First-principles data

The (010) face of Ga5P3As2 (space group Cm) (7.8 Å thick) was studied in DFT-r2SCAN, where its electron affinity equals 4.03 eV. Within DFT-PBEsol, Li2Si3GeAs6 (space group P1) is found to have a bulk modulus B of 52 GPa. Pb at the Al position (Pb_Al) (site 2 of 2) in Zr8Al4CN3 (space group P-3m1) (site fraction 1/12) was studied in DFT-HSE06, where its substitution energy E_sub equals 0.38 eV. Within DFT (LDA), CaCoF4 (space group I41/a) (remark: doubtful) is found to have an electron band mass of 7.77 m_e. Within HISS+SOC, the (11-20) face of HgBiAs (space group P3m1) (6.1 Å thick) (remark: doubtful: this k-mesh is coarse for a metal) is found to have an electron affinity of 3.91 eV. Within DFT-r2SCAN, the (11-20) face of BaSrCuGe (space group R3m) (4.3 Å thick) is found to have a surface energy γ of 0.59 J/m2. A neutral N vacancy (V_N) (site 4 of 8) in ScGaAl6N8 (space group Pm) (32-atom simulation cell) was studied in DFT-HSE06 (remark: doubtful), where its total magnetization of the cell equals 0.000 μ_B and its max. atomic spin moment ms equals 0.000 μ_B. Within r²SCAN-L, LuFe4B (space group P6/mmm) is found to have a N(E) within ~0.4 eV of EF of 0.623 states/eV per atom, a degree of spin polarisation around EF of -27.48 % and a max. atomic spin moment ms of 2.446 μ_B. A nanosheet of ZrTeSe4 (space group P2/m) (1L) was studied in rev-vdW-DF2, where its electron affinity equals 4.87 eV. Within DFT-PBEsol, BaMnAs2O8 (space group C2/m) (remark: not the ground state) is found to have a max. atomic spin moment ms of 2.462 μ_B. Within DFT-PBEsol, TaV2Mn3 (space group P4/mmm) is found to have a frequency of the lowest Γ-point optical mode (negative values denote imaginary frequencies) of 101.7 cm^-1. PdPtNi2GeTi (space group P4mm) was studied in DFT-r2SCAN (remark: doubtful: the average over energy may be far from the value at the Fermi level itself, and can even change the other way), where its N(E) within ~0.4 eV of EF equals 0.456 states/eV per atom. Within PBEsol+D3(BJ), the (010) surface of Ag2Se (space group Pnma) (9.6 Å film) is found to have an electron affinity of 4.44 eV. The (11-20) face of Mn6CN2 (space group P-31m) (7.1 Å thick) was studied in DFT-r2SCAN, where its N(E) within ~0.2 eV of EF equals 0.363 states/eV per atom, its degree of spin polarisation around EF equals 4.28 % and its max. atomic spin moment ms equals 3.476 μ_B. Si at the Ni position (Si_Ni) in ilmenite NiTiO3 (space group R-3) (site fraction 1/8) was studied in DFT-r2SCAN (remark: not the ground state), where its substitution energy E_sub equals -1.17 eV. A neutral Si vacancy (V_Si) in LaZnSi (space group I41md) (30-atom simulation cell) was studied in WC, where its N(E) within ~0.4 eV of EF equals 0.664 states/eV per atom. Within MACE-MPA-0 (machine-learned potential), the (11-20) surface of Zn2In2O5 (space group R3m) (3.4 Å film) is found to have a surface energy γ of 0.69 J/m2. Within DFT-PBEsol, Ru2CoNiAl4 (space group I4/mmm) is found to have a frequency of the lowest Γ-point optical mode (negative values denote imaginary frequencies) of 146.2 cm^-1. A neutral Np vacancy (V_Np) in NpAl2 (space group Fd-3m) (neptunium-rich, 24 atoms/cell) was studied in DFT-r2SCAN (remark: doubtful: it includes the strain energy of another functional's geometry), where its formation enthalpy equals 1.16 eV. Within DFT-r2SCAN, the (100) face of MgPdGa (space group Pnma) (11.6 Å thick) is found to have a calculated electronic band gap of 0.00 eV. Within DFT-HSE06, a neutral Cu vacancy (V_Cu) in AgCu2Zn3 (space group P4/mmm) (24-atom simulation cell) is found to have a N(E) within ~0.4 eV of EF of 0.217 states/eV per atom. Neutral Ni on the Ir site (Ni_Ir) in CaIrNi (space group C2/m) (36-atom simulation cell) was studied in rVV10, where its N(E) within ~0.4 eV of EF equals 0.762 states/eV per atom. Nb3V4Sn2 (space group P-3m1) was studied in DFT-HSE06, where its calculated electronic band gap equals 0.00 eV. Within r²SCAN+D4, neutral Sb on the In site (Sb_In) (site 3 of 5) in In5GaP4Sb2 (space group Cm) (36-atom simulation cell) is found to have a calculated widest gap in the density of states around EF of 0.351 eV and a calculated gap between the highest occupied and lowest unoccupied levels of 0.351 eV. The (010) face of Bi3AsTe3 (space group P21/m) (8.6 Å thick) was studied in BLYP (remark: doubtful: the gap is so narrow that the bands may be crossed or inverted), where its calculated electronic band gap equals 0.08 eV. A neutral Ru vacancy (V_Ru) in Ru2NiB2 (space group P4/mbm) (40-atom supercell, referenced to the pure elements) was studied in DFT (LDA) (remark: doubtful: it includes the strain energy of another functional's geometry), where its formation enthalpy equals 1.86 eV. Within SCAN+rVV10, Ta at the Zn position (Ta_Zn) in orthorhombic ZnSiN2 (space group Pna21) (site fraction 1/8) (remark: doubtful: it includes the strain energy of another functional's geometry) is found to have a substitution energy E_sub of 4.14 eV. Within DFT-r2SCAN, Zr3MoHf2Ta2C4N4 (space group C2/m) is found to have a mass density of 10.60 g/cc, a mean nearest-neighbor separation of 2.239 Å, a unit-cell edge length a of 10.64 Å, a lattice parameter b of 3.190 Å, a lattice parameter c of 11.15 Å and a β (conventional cell) of 99.38 °. HfZr2Ni3Ga3 (space group Amm2) was studied in DFT-r2SCAN, where its N(E) within ~0.4 eV of EF equals 0.405 states/eV per atom and its mixing energy relative to HfNiGa and ZrNiGa in the P-62m structure equals 0.565 meV/atom. A neutral Pd vacancy (V_Pd) (site 1 of 4) in Pd9CuIn2 (space group P4/mmm) (24-atom simulation cell) was studied in WC, where its N(E) within ~0.4 eV of EF equals 0.791 states/eV per atom. Within DFT-r2SCAN, Cr at the Co position (Cr_Co) in Pb2CoWO6 (space group C2/m) (site fraction 1/4) (remark: not the ground state) is found to have a total magnetization of the cell of 11 μ_B and a max. atomic spin moment ms of 2.572 μ_B. Cu2CdSiSSe3 (space group Cm) was studied in DFT-HSE06, where its unit-cell edge length a equals 8.005 Å, its lattice parameter b equals 8.051 Å, its lattice parameter c equals 6.700 Å, its mass density equals 5.106 g/cc, its mean nearest-neighbor separation equals 2.296 Å and its β (conventional cell) equals 126.1 °.